α-alumina (R-3c), defect pair of a N-on-O substitution and a Ge-on-Al substitution, charge +1, spin 1/2, about C1 symmetry, nucleus: O with 4 Al at 1.86 to 2.05 Å, 2.7 Å from the atom with the most spin, mean of 2 alike by HSE => isotropic part of the ¹⁷O hyperfine tensor -12.9 MHz, ¹⁷O dipolar hyperfine coupling T (A∥ = a_iso + 2T) -7.52 MHz, ¹⁷O quadrupolar coupling constant C_Q 2.39 MHz, asymmetry parameter η 0.56, local spin population from Voronoi analysis 0.042 electrons, s contribution to the site's PAW-sphere spin magnetisation 0.002 electrons
alpha-quartz silica, defect pair of a N-on-O substitution and a Mg-on-Si substitution, lowest formation energy configuration for each q by r²SCAN (remark: the supercell may bias an open shell's anisotropy; depends on the cell's size; not checked against measurements) => gradient of formation energy against tensile biaxial strain, (001) plane, charge +1, p-type limit (E_F at VBM) -24 meV/%, strain derivative of the defect formation energy for uniaxial stress along [100] (tensile strain positive), charge state +1, E_F at the VBM, minimum over defect orientations -24 meV/%, strain coefficient of the formation energy (tension positive) for uniaxial loading along [100] with free lateral relaxation, most positive over orientations, charge +1, Fermi level at E_V 0 meV/%
ZnO(0001) (wurtzite, hydroxylated, 5.6 bridging OH/nm²), C atom (in C2H5; bonded to 2 H and C, and to Zn of the surface) of reacted ZnEt2 (split into C2H5Zn (on O) and C2H5 (on Zn)), at a coverage of 0.92/nm² by PBEsol ΔSCF on r2SCAN+rVV10 geometries (remark: not checked against measurements; the slab has an unscreened polarization field; other products may be lower) => C 1s chemical shift relative to C bonded to 2 H, C and Zn in gas-phase Zn(C2H5)2 -3.00 eV
hydroxylated m-ZrO2(-111) (2.3 terminal OH, 2.3 bridging OH and 2.3 H2O per nm²), reaction O-H* + Hf(NEtMe)4 → O-Hf(NEtMe)3* + HNEtMe (first ligand exchange), 1.33 nm² slab cell by rev-vdW-DF2//r2SCAN+rVV10 (remark: r2SCAN+rVV10 missed its lab check on barriers; a higher saddle may lie on the way; the path ends above the lowest product, and the step's own rise may be far lower; the saddle covers only a later part of the step) => energetic span of the reaction path, desorption included (largest rise from any state to a later one) 0.39 eV